First-principles data

According to DFT-r2SCAN, ScTi4Co3Pd12 (space group R3m) has a density of 9.73 g/cm³, an energy above competing phases of 49 meV/atom, a cohesive energy of 4.88 eV/atom and a states at Fermi level of 0.30 per eV per atom.
At the r2SCAN+rVV10 level, InSiS (space group P-3m1) shows a calculated band gap of 0.83 eV.
At the r2SCAN+U level, ZrTiO3 (space group Ibca) shows a largest atomic moment of 1.28 μB, a magnetisation of 0.00 T and a lead of parallel spins over the best other order of -43 meV per magnetic atom.
At the r2SCAN+U level, CuMnSbO4 (space group P2/m) shows a largest atomic moment of 4.23 μB, a magnetisation of 0.00 T and a lead of parallel spins over the best other order of -15.3 meV per magnetic atom.
According to DFT-r2SCAN, Mn2NbSn (space group Fm-3m) has a net magnetic moment of 1.37 μB per atom.
According to r2SCAN+U, Lu2NiO4 (space group P-1) has a density of 9.59 g/cm³ and an energy above competing phases of 89 meV/atom.
According to DFT-r2SCAN, ScNbMoO7 (space group Cm) has a calculated least direct gap of 2.61 eV.
According to DFT-r2SCAN, WMo2N3 (space group C2/m) has a density of 10.57 g/cm³, an energy above competing phases of 16 meV/atom, a cohesive energy of 6.12 eV/atom and a states at Fermi level of 0.13 per eV per atom.
At the DFT-r2SCAN level, FeRu (space group P63/mmc) shows a largest atomic moment of 2.94 μB, a magnetisation of 0.00 T, a size of the spin polarisation at Fermi level of 0.00 % and a lead of parallel spins over the best other order of -187 meV per magnetic atom.
At the DFT-r2SCAN level, LuTh3Cr8Al6C6 (space group Cm) shows a net magnetic moment of 0.00 μB per atom.
According to DFT-r2SCAN, Ba5(BO3)3Br (space group C2221) has a formation energy of -3.00 eV per atom.
According to r2SCAN+rVV10, the CdSnSb2 (001) surface (space group P21/c) has a work function of 4.52 eV.
According to r2SCAN+rVV10, Au2UTe6 (space group I4/mmm) (remark: the magnetic order is undecided) has a largest atomic moment of 2.54 μB, a magnetisation of 0.12 T and a size of the spin polarisation at Fermi level of 25 %.
At the r2SCAN+U level, NaCu3MnTeO6 (space group C2) shows a volume of 13.1 Å³ per atom.
According to DFT-r2SCAN, Ba6Y2Al4O15 (space group C2) has a volume of 15.7 Å³ per atom.
At the DFT-r2SCAN level, MgCo6P4 (space group P-6m2) shows a bulk modulus of 213 GPa.